formula	case	theory	remark	result
hydroxylated (010) surface of β-Ga2O3 with OH densities of 5.8 nm⁻² (terminal) and 5.8 nm⁻² (bridging)	surface Ga atom (bonded to 5 O, and to O of the adsorbate; 1.8 Å below the adsorbate-free surface's top heavy atom) beside the adsorbed product of the step O-GaEt2* + N2O → O-GaEt(OEt)* + N2 (earlier: GaEt3 binds at O-H and loses Et as C2H6), adsorbed at an areal density of 0.73/nm²	HSE06 ΔSCF on r2SCAN+rVV10 geometries	its lab check passed, but had no case like this; the product may have lower forms	Ga 2p3/2 core-level shift with respect to the substrate line -0.15 eV
bare, unpassivated (10-10) GaN	surface Ga atom (bonded to 3 N, and to F of the adsorbate; 0.1 Å below the adsorbate-free surface's top heavy atom) beside intact adsorbed XeF2, adsorbed at an areal density of 1.01/nm²	r2SCAN ΔSCF on r2SCAN+rVV10 geometries	its lab check passed, but had no case like this; at best metastable, as a reacted form is lower	Ga 2p3/2 core-level shift with respect to the substrate line 0.32 eV; initial-state contribution to the Ga 2p3/2 core-level shift relative to the substrate peak 0.14 eV; Ga 2p3/2 final-state shift vs. the substrate line 0.18 eV
SiO2(101) (α-cristobalite, single SiOH: 4.9 nm⁻²)	Ga atom (in C2H6GaN; bonded to N, and to 2 O of the surface) of the adsorbed product of the step O-Ga(NMe2)2* + H → O-Ga(NMe2)* + HNMe2 (earlier: Ga(NMe2)3 monomer binds at O-H and loses NMe2 as HNMe2), adsorbed at an areal density of 0.61/nm²	PBEsol ΔSCF on r2SCAN+rVV10 geometries	not checked against measurements; the product may have lower forms; about the mean of a spin-split line	core-level Ga 2p3/2 binding-energy shift (relative to Ga bonded to 3 N in gaseous Ga(NMe2)3) 0.70 eV
bare, unpassivated (110) GaAs	surface Ga atom (bonded to 3 As, and to Cl of the adsorbate; 0.4 Å below the adsorbate-free surface's top heavy atom) beside intact adsorbed AlMe2Cl, adsorbed at an areal density of 0.74/nm²	HSE06 ΔSCF on r2SCAN+rVV10 geometries	its lab check passed, but had no case like this	Ga 2p3/2 core-level shift with respect to the substrate line 0.14 eV